Computed values

At the r2SCAN+rVV10 shifted to the HSE06 gap level, Br5 Ge1 Li1 Rb2 (space group Cmc2₁, #36) shows a refractive index in the long-wavelength limit of 1.91, an optical dielectric constant of 3.65, a refractive index at 589 nm of 1.98, a birefringence in the long-wavelength limit of 0.061, a birefringence at 589 nm of 0.071 and an Abbe no. of 17.
According to r2SCAN shifted to the HSE06 gap, Tl2Rh2SnS6 (space group P-31m) has a refractive index in the long-wavelength limit of 3.08, an optical dielectric constant of 9.47, a refractive index at 589 nm of 3.82, a birefringence in the long-wavelength limit of 0.132, a birefringence at 589 nm of 0.043 and a photon energy hν at the 1 per micron onset of direct absorption of 1.99 eV.
At the r2SCAN+rVV10 shifted to the HSE06 gap level, Ca1 Cl2 I2 K2 (space group I4/mmm, #139) shows a refractive index in the long-wavelength limit of 1.74, an optical dielectric constant of 3.02, a refractive index at 589 nm of 1.77, a birefringence in the long-wavelength limit of 0.034, a birefringence at 589 nm of 0.039 and an Abbe no. of 29.
At the r2SCAN shifted to the HSE06 gap level, Na4 O7 P2 (space group P2₁2₁2₁, #19) shows a refractive index in the long-wavelength limit of 1.50, an optical dielectric constant of 2.25, a refractive index at 589 nm of 1.51, a birefringence in the long-wavelength limit of 0.008, a birefringence at 589 nm of 0.008 and an Abbe no. of 76. In experiments on it, the refractive index is 1.496 (single crystal, at 589 nm, greatest principal value).
According to r2SCAN+U+rVV10 shifted to the HSE06 gap, NiTeO4 (space group Imma) has a refractive index in the long-wavelength limit of 1.91, an optical dielectric constant of 3.63, a refractive index at 589 nm of 1.96, a birefringence in the long-wavelength limit of 0.171, a birefringence at 589 nm of 0.194 and a photon energy hν at the 1 per micron onset of direct absorption of 3.33 eV.
According to r2SCAN+U shifted to the HSE06 gap, Cs2 Mo1 O12 U3 (space group R-3m, #166) has a refractive index in the long-wavelength limit of 2.23, an optical dielectric constant of 4.96, a refractive index at 589 nm of 2.55, a birefringence in the long-wavelength limit of 0.109, a birefringence at 589 nm of 0.820 and a photon energy hν at the 1 per micron onset of direct absorption of 1.67 eV.
At the r2SCAN+rVV10 shifted to the HSE06 gap level, SnCl₂·2H₂O (space group P2₁/c, #14) shows a refractive index in the long-wavelength limit of 1.86, an optical dielectric constant of 3.46, a refractive index at 589 nm of 1.91, a birefringence in the long-wavelength limit of 0.127, a birefringence at 589 nm of 0.147 and an Abbe no. of 23.
According to r2SCAN shifted to the HSE06 gap, Cs1 H8 N4 Y1 (space group C2/c, #15) has a refractive index in the long-wavelength limit of 1.65, an optical dielectric constant of 2.71, a refractive index at 589 nm of 1.67, a birefringence in the long-wavelength limit of 0.031, a birefringence at 589 nm of 0.040 and an Abbe no. of 33.
At the r2SCAN+U shifted to the HSE06 gap level, CrO(PO4) (space group Cc) shows a refractive index in the long-wavelength limit of 1.88, an optical dielectric constant of 3.52, a refractive index at 589 nm of 1.93, a birefringence in the long-wavelength limit of 0.071, a birefringence at 589 nm of 0.077 and an Abbe no. of 20.
At the r2SCAN+U shifted to the HSE06 gap level, F6 Mo1 Rb1 Zn1 (space group Imma, #74) shows a refractive index in the long-wavelength limit of 1.50, an optical dielectric constant of 2.26, a refractive index at 589 nm of 1.52, a birefringence in the long-wavelength limit of 0.019, a birefringence at 589 nm of 0.020 and an Abbe no. of 58.
At the r2SCAN+U shifted to the HSE06 gap level, CrTa2O5N (space group C2/m) shows a refractive index in the long-wavelength limit of 2.38, an optical dielectric constant of 5.67, a refractive index at 589 nm of 2.48, a birefringence in the long-wavelength limit of 0.326, a birefringence at 589 nm of 0.396 and an Abbe no. of 17.
According to r2SCAN+U shifted to the HSE06 gap, Ni2 O4 Zn1 (space group I4₁/a, #88) has a refractive index in the long-wavelength limit of 2.69, an optical dielectric constant of 7.23, a refractive index at 589 nm of 3.59, a birefringence in the long-wavelength limit of 0.061, a birefringence at 589 nm of 0.398 and a photon energy hν at the 1 per micron onset of direct absorption of 2.14 eV.
According to r2SCAN+rVV10 shifted to the HSE06 gap, Na3NdAc2Se6 (space group C2/m) has a refractive index in the long-wavelength limit of 2.31, an optical dielectric constant of 5.35, a refractive index at 589 nm of 2.46, a birefringence in the long-wavelength limit of 0.111, a birefringence at 589 nm of 0.138 and an Abbe no. of 11.
According to r2SCAN+rVV10 shifted to the HSE06 gap, CsAtCl2 (space group R-3m) has a refractive index in the long-wavelength limit of 1.93, an optical dielectric constant of 3.74, a refractive index at 589 nm of 2.00, a birefringence in the long-wavelength limit of 0.534, a birefringence at 589 nm of 0.625 and an Abbe no. of 18.
At the r2SCAN+rVV10 shifted to the HSE06 gap level, Cl6 Np1 Tl1 (space group P-31c, #163) shows a refractive index in the long-wavelength limit of 1.98, an optical dielectric constant of 3.94, a refractive index at 589 nm of 2.19, a birefringence in the long-wavelength limit of 0.016, a birefringence at 589 nm of 0.025 and a photon energy hν at the 1 per micron onset of direct absorption of 2.17 eV.
According to r2SCAN+rVV10 shifted to the HSE06 gap, As2 Cs2 Pt1 S6 (space group P-3, #147) has a refractive index in the long-wavelength limit of 2.55, an optical dielectric constant of 6.53, a refractive index at 589 nm of 2.92, a birefringence in the long-wavelength limit of 0.315, a birefringence at 589 nm of 0.540 and a photon energy hν at the 1 per micron onset of direct absorption of 2.21 eV.
At the r2SCAN+U+rVV10 shifted to the HSE06 gap level, Cl2 Fe1 H2 (space group Cccm, #66) shows a refractive index in the long-wavelength limit of 1.68, an optical dielectric constant of 2.82, a refractive index at 589 nm of 1.71, a birefringence in the long-wavelength limit of 0.034, a birefringence at 589 nm of 0.038 and an Abbe no. of 32.
At the r2SCAN+rVV10 shifted to the HSE06 gap level, Cd2 Cl8 Pd1 (space group C2/m, #12) shows a refractive index in the long-wavelength limit of 2.29, an optical dielectric constant of 5.22, a refractive index at 589 nm of 2.88, a birefringence in the long-wavelength limit of 0.382, a birefringence at 589 nm of 1.041 and a photon energy hν at the 1 per micron onset of direct absorption of 2.31 eV.
At the r2SCAN+rVV10 shifted to the HSE06 gap level, Pb4 S1 Se1 Te2 (space group P2/m, #10) shows a refractive index in the long-wavelength limit of 4.29, an optical dielectric constant of 18.4, a refractive index at 589 nm of 6.40, a birefringence in the long-wavelength limit of 0.032, a birefringence at 589 nm of 0.317 and a photon energy hν at the 1 per micron onset of direct absorption of 1.22 eV.
According to r2SCAN shifted to the HSE06 gap, half-Heusler NbIrGe has a refractive index in the long-wavelength limit of 4.12, an optical dielectric constant of 17.0, a refractive index at 589 nm of 5.24, a photon energy hν at the 1 per micron onset of direct absorption of 1.97 eV, a theoretical absorption edge offset above Eg of 0.67 eV and a photon energy hν at the 10 per micron onset of direct absorption of 2.31 eV.
According to r2SCAN shifted to the HSE06 gap, Cu₃(PO₄)₂ (copper(II) phosphate) (space group P-3m1, #164) has a refractive index in the long-wavelength limit of 1.73, an optical dielectric constant of 2.99, a refractive index at 589 nm of 1.78, a birefringence in the long-wavelength limit of 0.078, a birefringence at 589 nm of 0.094 and an Abbe no. of 19.
At the r2SCAN+rVV10 shifted to the HSE06 gap level, Tl3YU2Te6 (space group C2/m) shows a refractive index in the long-wavelength limit of 3.06, an optical dielectric constant of 9.35, a refractive index at 589 nm of 2.95, a birefringence in the long-wavelength limit of 0.226, a birefringence at 589 nm of 0.572 and a photon energy hν at the 1 per micron onset of direct absorption of 1.41 eV.
According to r2SCAN+rVV10 shifted to the HSE06 gap, GeCl4 (space group P21/c) has a refractive index in the long-wavelength limit of 1.71, an optical dielectric constant of 2.94, a refractive index at 589 nm of 1.74, a birefringence in the long-wavelength limit of 0.003, a birefringence at 589 nm of 0.004 and an Abbe no. of 42.
At the r2SCAN+rVV10 shifted to the HSE06 gap level, C₁₄H₁₂N₂O₂ (space group P2₁/c, #14) shows a refractive index in the long-wavelength limit of 1.99, an optical dielectric constant of 3.96, a refractive index at 589 nm of 2.19, a birefringence in the long-wavelength limit of 0.265, a birefringence at 589 nm of 0.469 and an Abbe no. of 4.3.